Simulation summary

Calculations on Pt₅AgSi (P4/mmm, No. 123) with DFT-r2SCAN yield a C33 of 282.7 GPa, a C44 of 59.90 GPa, a Poisson's ratio (Hill) of 0.367, a v_L (polycrystal) of 4.229 km s⁻¹, a v_t (polycrystal) of 1.936 km s⁻¹ and a Debye temperature derived from elastic moduli of 259.8 K.

Calculations on BeZrIrAl (P4₂/mmc, No. 131) with DFT-PBEsol yield a reflectivity R(λ = 589 nm) of 52.93 %, a refractive index n (λ = 589 nm) of 3.916, a k at 589 nm of 3.018, a refractive index n (λ = 193 nm) of 1.700 and a k at 193 nm of 2.653.

Calculations on Sc₂In₂P₃F₃ (C2, No. 5) (-1.5% uniaxial strain along [010]) with DFT-HSE06 yield a computed band gap E_g of 1.19 eV.

Calculations on Pt₆In (R-3, No. 148) with HSEsol yield a density of states N(E) averaged over approximately E_F ± 0.2 eV of 0.582 states/eV per atom.

With r²SCAN+SOC, we obtain for NaCrSe₂ (P-3m1, No. 164) (at 3 GPa) a maximum local spin moment of 3.098 μB and a magnitude of the largest atomic orbital magnetic moment of 0.005 μB. As measured, NaCrSe2 (R-3m) at ambient pressure has an ordered moment of 2.36 μB (for Cr, powder neutron diffraction).

With SCAN+rVV10, we obtain for Sc₂Zn₃Si (Fmmm, No. 69) (remark: doubtful: it includes the strain energy of another functional's geometry) an E_f of -0.54 eV atom⁻¹.

Calculations on YPdAu4 (Cmcm) with DFT-PBEsol yield a density of states N(E) averaged over approximately E_F ± 0.4 eV of 0.332 states/eV per atom, a G_VRH of 28.82 GPa, a VRH-averaged elastic modulus E of 81.15 GPa, an energy difference ΔE with respect to the R3m phase of 12.75 meV atom⁻¹, a Poisson's ratio (Hill) of 0.408 and a v_L (polycrystal) of 3.504 km s⁻¹.

With WC, we obtain for NbPdSi (Pnma, No. 62) (-1% uniaxial strain along [100]) a density of states N(E) averaged over approximately E_F ± 0.4 eV of 0.579 states/eV per atom.

Calculations on NiAgCu₅ (R3m, No. 160) (+1% biaxial strain in the (0001) plane) with EAM (force field) yield a mean atomic volume of 12.9 Å³ per atom.

Calculations on MnFe₃PtNi₃ (Imm2, No. 44) (+0.5% biaxial strain in the (001) plane) with PET-OMat-S (machine-learned potential) yield a mean atomic volume of 12.1 Å³ per atom.

With SevenNet-l3i5 (machine-learned potential), we obtain for Al₂B₄SbAs₅ (Cm, No. 8) an incompressibility of 77 GPa.

With DFT-PBEsol, we obtain for Zn₂Hg₂Se₃S (Pm, No. 6) a G_VRH of 20.66 GPa, a VRH-averaged elastic modulus E of 55.56 GPa, an optical transition energy (median) of 3.415 eV, a Poisson's ratio (Hill) of 0.344, a v_L (polycrystal) of 3.591 km s⁻¹ and a v_t (polycrystal) of 1.749 km s⁻¹.

With DFT-PBEsol, we obtain for Mn₂RuC₆N₆ (P-31m, No. 162) a maximum local spin moment of 4.310 μB.

With mBEEF, we obtain for Co7Ni2Cu (P3m1) (remark: doubtful: it includes the strain energy of another functional's geometry) an E_f of -0.01 eV atom⁻¹.

With DFT-PBEsol, we obtain for WIn₂OF₅ (I4mm, No. 107) (at 12 GPa) a density of states N(E) averaged over approximately E_F ± 0.2 eV of 0.565 states/eV per atom.

Calculations on CdSnO3 (R-3c) with DD-r²SCANH yield a strong-absorption edge at α = 10 × 10⁴ cm⁻¹ of 4.339 eV, a reflectivity R(λ = 589 nm) of 10.73 %, a refractive index n (λ = 589 nm) of 1.974, a k at 589 nm of 0.000, a refractive index n (λ = 193 nm) of 2.133 and a k at 193 nm of 0.391.

With DFT-HSE06, we obtain for Rh₅PtAl₆ (Cmmm, No. 65) a density of states N(E) averaged over approximately E_F ± 0.4 eV of 0.219 states/eV per atom.

Calculations on FeB (Cmcm) (+1% uniaxial strain along [010]) with DFT-PBEsol yield an orbital contribution to the magnetic moment of the most magnetic element of 0.028 μB, a strain energy E_s of 0.871 meV atom⁻¹ and an applied uniaxial stress (σ > 0 for tension) of 3.414 GPa.

Calculations on bismuth orthotantalate (P2/c, No. 13) (on the lattice of InTaO4) with DFT-PBEsol yield a v_t (polycrystal) of 1.776 km s⁻¹ and a Debye temperature derived from elastic moduli of 258.8 K.

Calculations on Y₃LuS₄Te₂ (P-1, No. 2) (P-1 order with 43% unlike pairs) with DFT-r2SCAN yield a mean atomic volume of 29.8 Å³ per atom.

Calculations on Mo2SnGe (R3m) with PET-OMat-S (machine-learned potential) yield a mean atomic volume of 17.4 Å³ per atom.

Calculations on BiTlF₆ (Fm-3m, No. 225) (-2.4% uniaxial strain along [001]) with GLLB-SC (remark: doubtful: the differences between the cells may be largely numerical noise or rounding) yield a harmonic average of the effective mass of holes over crystal directions of 0.967 m0.

With LDA+U, we obtain for Eu₂MgH₆ (P-3m1, No. 164) a magnetic moment per atom of 1.56 μB per atom.

Calculations on TiNb3Co7Ag (R3m) with PET-OMat-S (machine-learned potential) yield a lowest zone-centre optic mode frequency (negative when imaginary) of -50.31 cm^-1.